## Ir (311), 13.9 Å thick film
HSE06 hybrid DFT results
workfunction: 5.3 eV
observed: Ir (fcc, Fm-3m): work function = 5.27 eV (298 K)

## calcium lanthanum oxide (CaLa2O2), (101) slab, thickness ≈ 12 Å, indices referred to the ordered cell
HSE06 hybrid DFT results
remark: doubtful: this k-mesh is coarse for a metal
workfunction: 2.0 eV